LiPtSn (F-43m) by r²SCAN+rVV10 => N(E) within ~0.2 eV of E<sub>F</sub> 0.435 states/eV per atom, mean Fermi speed 8.967 10⁵ m/s